Simulation summary

IGZO, migration of the Fe interstitial, ordered crystalline, doubly positive, unpaired electrons: 4 | RPA+ on r²SCAN's orbitals (remark: this method missed its lab check) | migration barrier (along [0 1 0]): 0.38 eV
aluminum nitride, migration of the Au interstitial, singly negative | HSE06 (remark: this method missed its lab check) | migration barrier (within the (0 0 1) plane): 0.46 eV
alumina, migration of the Cl interstitial, θ-phase, singly negative | RPA+ on HSE06's orbitals (remark: this method missed its lab check) | migration barrier (along [0 1 0]): 0.39 eV
lanthanum aluminate, migration of the Cu interstitial, rhombohedral, doubly positive, unpaired electrons: 1 | HSE06 (remark: this method missed its lab check) | migration barrier (in all three dimensions): 1.98 eV
indium oxide, migration of the Be$_\text{In}$–V$_\text{In}$ pair, bixbyite, net charge -4 | CCSD(T) embedded in RPA+ (remark: The guest and the vacancy have formal charges of one sign, so they may repel, and be kept together only by the definition; this method missed its lab check) | migration barrier (in all three dimensions): 2.04 eV
rubidium bromide, vacancy-mediated Br self-diffusion, rock-salt, singly positive | RPA+ on HSE06's orbitals | migration barrier (one hop, over the shortest distance, 4.90 Å): 0.68 eV
cobalt (space group P6$_3$/mmc), migration of the Mg$_\text{Co}$–V$_\text{Co}$ pair, hcp | r2SCAN (remark: In r2SCAN this host's supercell distorts by itself, as its close-packed layers shift by about 0.02 Å into pairs, which gains about 0.3 eV) | migration barrier (in all three dimensions): 0.95 eV | activation energy of diffusion: 2.44 eV
BiCaO$_2$Cl (space group P2$_1$/m), vacancy-mediated Cl self-diffusion, ion charge: -1, path: the easiest | HSE06 on a learned potential's paths | migration barrier: 0.23 eV
hafnium oxide, migration of the Li interstitial, polar orthorhombic, singly positive | HSE06 (remark: this method missed its lab check) | migration barrier (along [0 0 1]): 1.17 eV
La$_4$C$_5$ (space group Pbam), vacancy-mediated La self-diffusion, path: the easiest | r²SCAN on a learned potential's paths | migration barrier: 1.10 eV
Si2N2O, Ar migration by the interstitial mechanism, orthorhombic, charge 0 | RPA+ on r²SCAN's orbitals (remark: this method missed its lab check) | migration barrier (along [0 0 1]): 0.80 eV
carbon (space group Fd$\bar{3}$m), migration of the Al interstitial, diamond-cubic, singly positive | HSE06 | migration barrier (in all three dimensions): 0.58 eV
CdMgTe$_2$ (space group Pmc2$_1$), migration of the Te interstitial, path: the easiest | r²SCAN+rVV10 on a learned potential's paths | migration barrier: 0.27 eV
aluminum, migration of the O interstitial | r2SCAN | migration barrier (in all three dimensions): 1.23 eV
aluminum arsenide, migration of the F interstitial, singly negative | RPA+ on r²SCAN's orbitals (remark: not checked against measurements) | migration barrier (in all three dimensions): 1.41 eV
boron nitride (space group F$\bar{4}$3m), migration of the Hf interstitial, zinc-blende, doubly positive | HSE06 | migration barrier (in all three dimensions): 3.95 eV
SiO2 (space group P3221), P migration by the interstitial mechanism, α-quartz, charge -1 | r2SCAN | migration barrier (along [0 0 1]): 1.36 eV | upper bound on the migration barrier (in all three dimensions): 1.82 eV
lanthanum oxide (space group P$\bar{3}$m1), migration of the W interstitial, hexagonal, doubly positive | r2SCAN | migration barrier (within the (0 0 1) plane): 2.10 eV | upper bound on the migration barrier (in all three dimensions): 3.05 eV
silicon nitride (space group P6$_3$/m), migration of the Ge interstitial, β-phase, net charge 0 | HSE06 | migration barrier (along [0 0 1]): 0.09 eV
sodium bromide, vacancy-mediated Br self-diffusion, rock-salt, singly positive | CCSD(T) embedded in RPA+ | migration barrier (one hop, over the shortest distance, 4.21 Å): 0.79 eV
cubic yttrium oxide, vacancy-mediated O self-diffusion, ion charge: -2, path: the easiest | HSE06 on a learned potential's paths | migration barrier: 0.96 eV
hafnium silicate, migration of the Ag interstitial, zircon-type, singly positive | CCSD(T) embedded in RPA+ (remark: this method missed its lab check) | migration barrier (along [0 0 1]): 0.04 eV
NiV$_3$ (space group Pm$\bar{3}$n), vacancy-mediated vanadium self-diffusion, path: the easiest | r²SCAN on a learned potential's paths | migration barrier: 0.37 eV
Ba2ZrTiO6 (space group Fm-3m), O migration by the vacancy mechanism, charge: -2, path: the easiest | r²SCAN on a learned potential's paths | migration barrier: 0.69 eV
zinc oxide, migration of the Mg$_\text{Zn}$–V$_\text{Zn}$ pair, doubly negative | HSE06 (remark: this method missed its lab check) | migration barrier (within the (0 0 1) plane): 1.06 eV
Sr3Sn2O7 (space group Cmcm), Sr migration by the interstitial mechanism, charge: 2, path: the easiest | r²SCAN on a learned potential's paths | migration barrier: 1.12 eV
silicon carbide, migration of the Ta interstitial, 3C, singly positive | HSE06 (remark: r2SCAN's barrier changed by -0.30 eV from the smaller supercell to the larger, so it may not be converged in the cell's size; In r2SCAN, at the lowest form, the triplet lies only +0.33 eV from the closed shell before it relaxes, and it has a path only in the smaller cell; In earlier runs, with the minimum in another orientation, r2SCAN's value in the smaller cell differed from the larger cell's by 0.22 eV; this method missed its lab check) | migration barrier (in all three dimensions): 1.27 eV
titanium dioxide, migration of the N$_\text{O}$–V$_\text{O}$ pair, rutile, singly positive | RPA+ on HSE06's orbitals (remark: The test that the top is a first-order saddle didn't settle; this method missed its lab check) | migration barrier (in all three dimensions): 1.46 eV
ZnS (space group F-43m), Cl migration by the interstitial mechanism, zinc-blende, charge +1 | r2SCAN | migration barrier (in all three dimensions): 0.72 eV
BiZn$_2$O$_6$P (space group Pnma), vacancy-mediated Zn self-diffusion, ion charge: 2, path: the easiest | r²SCAN on a learned potential's paths | migration barrier: 1.14 eV
tungsten diselenide, migration of the F interstitial, bulk 2H, singly negative | HSE06 (remark: r2SCAN's barrier changed by -0.10 eV from the smaller supercell to the larger, so it may not be converged in the cell's size; this method missed its lab check) | migration barrier (within the (0 0 1) plane): 1.33 eV
strontium titanate, migration of the N$_\text{O}$–V$_\text{O}$ pair, tetragonal, singly positive | RPA+ on r²SCAN's orbitals (remark: The test that the top is a first-order saddle didn't settle; this method missed its lab check) | migration barrier (in all three dimensions): 1.46 eV